DFT results

one Si atom on free-standing pristine graphene was studied in HSE06-D3(BJ) on r2SCAN+rVV10 geometries (remark: barely checked against measurements), where its energy released on binding the free atom at its most stable site equals 0.54 eV.
the ligand exchange Ti(N(CH3)2)4 + SiH2Cl2 → TiH(N(CH3)2)3 + SiHCl2N(CH3)2 in the gas phase was studied in PW6B95-D3(BJ)//ωB97X-D3(BJ) (remark: not checked against measurements), where its enthalpy change at 298 K from the separated reactants to the singlet activated complex of step 2 of 2 equals 20.8 kJ mol⁻¹.
Within LAK on r2SCAN geometries, a Ga atom (bonded to 4 O; 3.95 Å from the defect) at interstitial H (charge -1; as a hydroxyl; nearest metals Ga at 2.5 Å, Ga at 2.7 Å, Ga at 3.1 Å, Ga at 3.3 Å and Ga at 3.3 Å) in amorphous GaZnO_x (Ga/Zn = 2/1) (remark: such values missed their lab check; a learned potential made the glass; metals trap two of the electrons; includes a lasting rearrangement of the glass; the sign means little, as η is near 1) is found to have a ⁷¹Ga NMR quadrupolar coupling parameter C_Q of -15.7 MHz.
Within r2SCAN+rVV10//rev-vdW-DF2, SiHCl3 adsorbed on Si-terminated C54-TiSi2(111) precovered with 3.9 (Cp) per nm² (lateral cell area: 1.82 nm²) (remark: the same calculation in rev-vdW-DF2 missed its lab check on clean surfaces; a pose with a barely broken bond is lower; an adsorbed state may be short-lived; the layer has a lower arrangement that the search missed; the clean surface's cell may differ in width) is found to have an adsorption energy difference from the bare surface (positive if weaker) of -0.03 eV.
The band of the C-C stretch of CH3 bonded to C (mixed with the N-C stretch of CH2 bonded to C and N; the lower in wavenumber of 2 such; 3 modes per cell) at the reacting site after the step Si-H* + Hf(NEtMe)4 → Si-Hf(NEtMe)3* + HNEtMe on Si(111) with each topmost Si atom capped by a single H (A_cell = 1.2 nm²) was studied in r2SCAN+rVV10 (remark: the product may have lower forms), where its intensity-weighted mean harmonic frequency equals 894 cm-1 and its harmonic frequency with H replaced by D equals 739 cm-1.
Within TASK, carbon substituting for oxygen together with added hydrogen near the amorphous HfO2/amorphous In3GaZn2O8 interface (distance from interface 1 into the amorphous In3GaZn2O8: 0.5 Å) (remark: one site in one model; shallow levels aren't counted; the passivant doesn't stay bonded at the defect; the defect moves or rebonds away from this site) is found to have a stable charge state q at EF = EV (amorphous In3GaZn2O8) of 7 e and a charge state of lowest formation energy at the conduction band minimum of amorphous In3GaZn2O8 of -1 e.
A C atom (in C6H16HfN2; bonded to 2 H, N and C; one of 2 alike) of the adsorbed product of the step O-H* + O-Hf(NEtMe)3* → (O)2Hf(NEtMe)2* + HNEtMe (earlier: Hf(NEtMe)4 binds at O-H and loses NEtMe as HNEtMe) on ZrO2(001) (monoclinic, hydroxylated, bridging OH at 7.5 nm⁻²) (θ = 0.93 nm⁻²) was studied in PBEsol ΔSCF on r2SCAN+rVV10 geometries (remark: not checked against measurements; the product may have lower forms), where its C 1s chemical shift referenced to the carbon atom bonded to 2 H, N and C in the free tetrakis(ethylmethylamido)hafnium molecule equals -0.53 eV.
Within r2SCAN-D4/SMD//B3LYP-D4, the breaking of the Si-Ge bond in a cluster model of SiGe, Si(GeH3)(OH)F-GeH3, on reaction with OH⁻ in the aqueous phase (microsolvated by 3 extra waters, 1 mol/L etchant, associative route) (remark: this method missed its lab check; ωB97M-V's barriers for Ge and SiGe are far above those from measured etch rates) is found to have a ΔG‡ at 25 °C (maximum rise in G from the reactants or any prior minimum) of 39.5 kJ mol⁻¹ and a per-bond log10 TST rate (rate in s⁻¹) for 1 M etchant at T = 25 °C of 5.9.